Simulation summary

compound; case; functional; remark; result
H2 adsorbed on Si-terminated IrSi(011) (axes b < a < c) with 15.3 Si per nm² adsorbed beforehand; lateral cell area: 1.57 nm²; optB88-vdW//rev-vdW-DF2; "the same calculation in rev-vdW-DF2 missed its lab check on clean surfaces; a stray imaginary mode, so a lower structure may lie near; the layer is metastable"; "adsorption energy (negative if bound) -0.09 eV; change in adsorption energy from the clean surface (positive if weaker) -0.03 eV"
Ru(CO)4 adsorbed on Ru(0001) precovered with 5.0 O per nm²; 1.59 nm² cell; rev-vdW-DF2; "this method missed its lab check on clean surfaces; a ligand is bound by another atom than usual"; adsorption energy (negative if bound) -3.49 eV